DFT results

Zn_4 cluster on a 1T-SnS2 monolayer, lowest-energy flat-lying configuration; r²SCAN+rVV10 (remark: the flat form isn't level); shortest Zn-Zn distance in the cluster: 2.40 Å; shortest distance to a surface S atom: 2.39 Å; Bader net charge on the supported cluster (positive = electron-deficient): 1.35 e; net Hirshfeld spin moment of the cluster: 0.0 Bohr magnetons; adhesion energy of the cluster to the support, without cluster relaxation energy (positive = attractive): 3.65 eV